{"compound": "NH2/NH-terminated a-Si3N4 (4.3 and 4.3 nm⁻², respectively) versus OH-terminated a-SiO2 (4.1 nm⁻²)", "system": "initial uptake of tricarbonyl(trimethylenemethane)ruthenium after the inhibitor acetylacetone (enol) (100 Pa; a full layer wherever it stays), precursor supplied at 10 Pa", "method": "transition-state theory on ωB97M-V//r2SCAN+rVV10 (no better than guessing on published processes)", "remark": "r2SCAN+rVV10 missed its lab check on sticking probabilities; first steps on ideal surfaces, not a film's selectivity; one patch of a glass that a learned potential made; the limits are for a further step that takes 1 s or no time; the reference surface relaxed to a lower form; the slab has a lower form; this approach missed its lab check on selectivity", "lower limit of log10 of the uptake rate on Si3N4 over that on SiO2 at 150 °C": -6.0, "lower limit of log10 of the uptake rate on Si3N4 over that on SiO2 at 250 °C": -5.3, "lower limit of log10 of the uptake rate on Si3N4 over that on SiO2 at 350 °C": -5.0, "upper bound on log10(r_Si3N4/r_SiO2) at 150 °C": -4.7, "upper bound on log10(r_Si3N4/r_SiO2) at 250 °C": -2.6, "upper bound on log10(r_Si3N4/r_SiO2) at 350 °C": 0.0}